Computed values

Calculations on A15 V3Pt (-1.5% uniaxial strain along [110]) with r²SCAN+SOC yield a near-Fermi-level density of states (DOS, window half-width ≈ 0.2 eV) of 1.299 states/eV per atom, an E_strained − E_unstrained of 2.585 meV atom⁻¹ and a uniaxial stress (+ tensile, − compressive) of -4.149 GPa. With GGA-PBEsol, we obtain for Sc2AuAl3 in Pmm2 a near-Fermi-level density of states (DOS, window half-width ≈ 0.2 eV) of 0.581 states/eV per atom, a G_Hill of 65.05 GPa, a modulus of elasticity (Hill average) of 159.7 GPa, an isotropically averaged Drude plasma energy of 4.054 eV, a ρ × λ (directional average) of 14.25 10⁻¹⁶ Ω m² and a polycrystalline Poisson's ratio ν (Hill average) of 0.228. Calculations on Ta2PtAl3 in R-3m with r²SCAN yield a near-Fermi-level density of states (DOS, window half-width ≈ 0.2 eV) of 0.401 states/eV per atom, an isotropically averaged Drude plasma energy of 3.997 eV, a free-carrier plasma energy in the ab plane of 3.883 eV, a c-axis Drude plasma frequency of 4.216 eV, a ρ × λ (directional average) of 16.13 10⁻¹⁶ Ω m² and a basal-plane resistivity scaling figure of merit (ρ0λ) of 16.70 10⁻¹⁶ Ω m². With GGA-PBEsol, we obtain for PdAuNiSn in #156 (on the lattice of InAuNiSn) a near-Fermi-level density of states (DOS, window half-width ≈ 0.2 eV) of 0.513 states/eV per atom, an average Fermi velocity of 4.547 10⁵ m/s, an isotropically averaged Drude plasma energy of 4.559 eV, a free-carrier plasma energy in the ab plane of 4.743 eV, a c-axis Drude plasma frequency of 4.168 eV and a ρ × λ (directional average) of 13.53 10⁻¹⁶ Ω m². With GGA-PBEsol, we obtain for Ru3Rh2Al5 in #10 a near-Fermi-level density of states (DOS, window half-width ≈ 0.2 eV) of 0.554 states/eV per atom, a G_Hill of 119.8 GPa, a modulus of elasticity (Hill average) of 303.6 GPa, a polycrystalline Poisson's ratio ν (Hill average) of 0.267, a polycrystalline longitudinal sound velocity of 6.806 km/s and a transverse sound velocity vt of the polycrystalline aggregate of 3.836 km/s. With GGA-PBEsol, we obtain for Zr6PdIn in #200 a near-Fermi-level density of states (DOS, window half-width ≈ 0.2 eV) of 1.150 states/eV per atom, a G_Hill of 43.43 GPa, a modulus of elasticity (Hill average) of 115.7 GPa, an elastic constant C11 of 204.4 GPa, an elastic constant C12 of 69.55 GPa and an elastic constant C44 of 32.10 GPa. Calculations on Y2HfInN in #123 with HSE yield a near-Fermi-level density of states (DOS, window half-width ≈ 0.2 eV) of 0.597 states/eV per atom. Calculations on Ti2CN in #58 (on the lattice of Zr2CN) with HSEsol yield a near-Fermi-level density of states (DOS, window half-width ≈ 0.2 eV) of 0.296 states/eV per atom. Calculations on HfNbCu in #129 (on the lattice of HfMoCu) with r²SCAN yield a near-Fermi-level density of states (DOS, window half-width ≈ 0.2 eV) of 0.726 states/eV per atom. With TPSS, we obtain for Ru2SiGe3 in #156 (on the lattice of Sn2SiGe3) (remark: doubtful: a control may not isolate what it is meant to, or may not be quite as described) a near-Fermi-level density of states (DOS, window half-width ≈ 0.2 eV) of 0.755 states/eV per atom. Calculations on YVN2 in #166 with SG4 yield a near-Fermi-level density of states (DOS, window half-width ≈ 0.2 eV) of 0.494 states/eV per atom and an average Fermi velocity of 2.956 10⁵ m/s. With vdW-DF-cx, we obtain for Ti4CoCu3 in P4mm a near-Fermi-level density of states (DOS, window half-width ≈ 0.2 eV) of 0.792 states/eV per atom. Calculations on ZrCu3S4 in #215 with SOGGA (remark: doubtful: the average over energy may be far from the value at the Fermi level itself, and can even change the other way) yield a near-Fermi-level density of states (DOS, window half-width ≈ 0.2 eV) of 0.956 states/eV per atom. With optB86b-vdW, we obtain for TaZr3Mo3Al in #146 a near-Fermi-level density of states (DOS, window half-width ≈ 0.2 eV) of 1.025 states/eV per atom. Calculations on V6WSi in #200 with r²SCAN+SOC yield a near-Fermi-level density of states (DOS, window half-width ≈ 0.2 eV) of 0.754 states/eV per atom. With HSE, we obtain for BaFeRhP2 in #119 (-0.5% uniaxial strain along [001]) a near-Fermi-level density of states (DOS, window half-width ≈ 0.2 eV) of 0.250 states/eV per atom, an E_strained − E_unstrained of 0.158 meV atom⁻¹ and a uniaxial stress (+ tensile, − compressive) of -0.562 GPa. With r²SCAN, we obtain for MgMnNi4Au2N2 in #139 (-3% biaxial strain in the (100) plane, other dimensions held) (remark: not the ground state) a near-Fermi-level density of states (DOS, window half-width ≈ 0.2 eV) of 0.413 states/eV per atom, a spin polarisation near the Fermi level of -3.55 %, a largest on-site spin moment of 3.089 Bohr magnetons, an E_strained − E_unstrained of 29.31 meV atom⁻¹ and an average in-plane stress (σxx + σyy)/2 (tensile > 0) of -14.50 GPa. Calculations on MgGa2 in #15 with r²SCAN yield a near-Fermi-level density of states (DOS, window half-width ≈ 0.2 eV) of 0.364 states/eV per atom, an isotropically averaged Drude plasma energy of 8.134 eV and a ρ × λ (directional average) of 8.664 10⁻¹⁶ Ω m². Calculations on AuCd-type NbPt (+5.4% shear strain between [010] and [001]) with r²SCAN yield a near-Fermi-level density of states (DOS, window half-width ≈ 0.2 eV) of 0.836 states/eV per atom, an average Fermi velocity of 4.132 10⁵ m/s, an E_strained − E_unstrained of 9.645 meV atom⁻¹ and a shearing stress (τ) of 3.230 GPa. With r²SCAN, we obtain for Zn3CoN in #123 a near-Fermi-level density of states (DOS, window half-width ≈ 0.2 eV) of 0.264 states/eV per atom, a spin polarisation near the Fermi level of -16.29 % and a largest on-site spin moment of 0.908 Bohr magnetons. Calculations on BaSrNb2O6 in Fm-3m (at 7.5 GPa) with GGA-PBEsol yield a near-Fermi-level density of states (DOS, window half-width ≈ 0.2 eV) of 0.225 states/eV per atom. With vdW-DF-cx, we obtain for Mg3Pt2Cu in #65 a near-Fermi-level density of states (DOS, window half-width ≈ 0.2 eV) of 0.346 states/eV per atom. With r²SCAN+D3(BJ)-ATM, we obtain for ScZrRhCu in #216 (at 3 GPa) a near-Fermi-level density of states (DOS, window half-width ≈ 0.2 eV) of 0.674 states/eV per atom and an average Fermi velocity of 4.309 10⁵ m/s. Calculations on L12 Ni3In (+2.4% uniaxial strain along [001], other dimensions held) with AM05 yield a near-Fermi-level density of states (DOS, window half-width ≈ 0.2 eV) of 1.101 states/eV per atom, an average Fermi velocity of 2.197 10⁵ m/s, a spin polarisation near the Fermi level of -48.76 % and a largest on-site spin moment of 0.258 Bohr magnetons. Calculations on Co4NbV3 in I4/mmm with DFT-LDA yield a near-Fermi-level density of states (DOS, window half-width ≈ 0.2 eV) of 1.144 states/eV per atom. Calculations on Zr3IrNi2Zn3 in #189 with r²SCAN+rVV10 yield a near-Fermi-level density of states (DOS, window half-width ≈ 0.2 eV) of 0.648 states/eV per atom. Calculations on Ti2S3Se in #6 with DFT-LDA yield a near-Fermi-level density of states (DOS, window half-width ≈ 0.2 eV) of 0.225 states/eV per atom. Calculations on Ca2HfNbN4 in #10 with DFT-LDA yield a near-Fermi-level density of states (DOS, window half-width ≈ 0.2 eV) of 0.220 states/eV per atom. With HSE, we obtain for SrPt2Cd3 in #191 a near-Fermi-level density of states (DOS, window half-width ≈ 0.2 eV) of 0.322 states/eV per atom. Calculations on Cd4MgSe5 in #166 (on the lattice of Ca4MgSe5) with optB86b-vdW yield a near-Fermi-level density of states (DOS, window half-width ≈ 0.2 eV) of 0.289 states/eV per atom. Calculations on RhPt5 in #65 (-1.5% biaxial strain in the (010) plane) with TPSS yield a near-Fermi-level density of states (DOS, window half-width ≈ 0.2 eV) of 1.819 states/eV per atom. Calculations on CaGaIn5 in #123 with vdW-DF yield a near-Fermi-level density of states (DOS, window half-width ≈ 0.2 eV) of 0.403 states/eV per atom.